Simulation summary

Formula	Space group	System	Theory	Remark	Result
zinc-blende SiGe	F-43m	+1.2% shear strain between [001] and [110]	r²SCAN	-	lowest optical phonon at the zone centre (negative if imaginary) 412.8 cm⁻¹; mean lattice thermal conductivity at 300 K 130.3 W/(m K); mean lattice thermal conductivity at 300 K with a single isotope of each element 195.8 W/(m K)
Ga3AlP2Sb2	R3m	+2.4% uniaxial strain along [11-20]	LDA	-	lowest optical phonon at the zone centre (negative if imaginary) 41.27 cm⁻¹
Hf2ZnN	P63/mmc	at a pressure of 1.5 GPa	GGA-PBEsol	-	lowest optical phonon at the zone centre (negative if imaginary) 48.47 cm⁻¹
Ti3Pt2Ga	P4/mmm	-	HSE	-	lowest optical phonon at the zone centre (negative if imaginary) 65.09 cm⁻¹
CrGe2	P6222	-	SevenNet-l3i5 (machine-learned potential)	-	lowest optical phonon at the zone centre (negative if imaginary) 90.77 cm⁻¹
Ca2Au3Si	R-3m	on the lattice of Ca2Pd3Si	MACE-MPA-0 (machine-learned potential)	-	lowest optical phonon at the zone centre (negative if imaginary) 42.62 cm⁻¹
Mn2Bi	P4/nmm	-	GGA-PBEsol	not the ground state	lowest optical phonon at the zone centre (negative if imaginary) 72.36 cm⁻¹
Y3In	P4/mmm	-	LDA	-	lowest optical phonon at the zone centre (negative if imaginary) 93.58 cm⁻¹
ordered Ge0.5Si0.5C	P-6m2	-	rev-vdW-DF2	-	lowest optical phonon at the zone centre (negative if imaginary) 46.39 cm⁻¹; mean lattice thermal conductivity at 300 K 48.10 W/(m K); lattice thermal conductivity across the c axis at 300 K 71.14 W/(m K); mean lattice thermal conductivity at 300 K with a single isotope of each element 50.57 W/(m K)
MgRhCuIn	Pmmm	-	GGA-PBEsol	-	lowest optical phonon at the zone centre (negative if imaginary) 72.06 cm⁻¹
Y2PdSi	Amm2	-	GGA-PBEsol	-	lowest optical phonon at the zone centre (negative if imaginary) 111.6 cm⁻¹; electron-phonon coupling constant λ 0.277; electrons' mean free path at 300 K 5.274 nm
In2PbF4	I4/mmm	-	r²SCAN+rVV10	-	lowest optical phonon at the zone centre (negative if imaginary) 53.93 cm⁻¹
RbKPdBr4	Pmmm	at 6 GPa	r²SCAN	-	lowest optical phonon at the zone centre (negative if imaginary) 78.98 cm⁻¹
VAlO3	R-3	-	CHGNet 0.3.0 (machine-learned potential)	-	lowest optical phonon at the zone centre (negative if imaginary) 174.5 cm⁻¹
CsTlO2	R-3m	(0001) biaxial strain, ε = -2.25%	GGA-PBEsol	-	lowest optical phonon at the zone centre (negative if imaginary) 51.81 cm⁻¹; mean electronic relative permittivity 5.531; long-wavelength refractive index (mean over directions) 2.352
LaCuIn3	I4mm	-	PET-MAD-S 1.6 (machine-learned potential)	-	lowest optical phonon at the zone centre (negative if imaginary) 55.85 cm⁻¹
ordered Cd0.2Zn0.8S0.8Te0.2	R3m	-	Stillinger-Weber (force field)	-	lowest optical phonon at the zone centre (negative if imaginary) 45.06 cm⁻¹
ordered Ga0.75Al0.25As0.25Sb0.5P0.25	Pm	-	GGA-PBEsol	-	lowest optical phonon at the zone centre (negative if imaginary) 50.00 cm⁻¹
ordered Hg0.25Zn0.5Cd0.25S0.25Se0.75	Cm	(001) biaxial strain, ε = +1.5%	HSE	-	lowest optical phonon at the zone centre (negative if imaginary) 32.32 cm⁻¹
trigonal barium disilicide	-	(10-10) biaxial strain, ε = +1.5%	SOGGA	-	lowest optical phonon at the zone centre (negative if imaginary) 141.5 cm⁻¹
SnNb2O6	C2/c	-	r²SCAN	-	lowest optical phonon at the zone centre (negative if imaginary) 49.17 cm⁻¹
La3AlC	Pm-3m	-	HSE	-	lowest optical phonon at the zone centre (negative if imaginary) -303.3 cm⁻¹
LaCu2HgSi	I4mm	-	GGA-PBEsol	-	lowest optical phonon at the zone centre (negative if imaginary) 32.68 cm⁻¹
ordered In0.25Al0.75Sb	P-43m	at a pressure of 2 GPa	GGA-PBEsol	-	lowest optical phonon at the zone centre (negative if imaginary) 41.12 cm⁻¹; mean lattice thermal conductivity at 300 K 14.20 W/(m K); mean lattice thermal conductivity at 300 K with a single isotope of each element 14.29 W/(m K)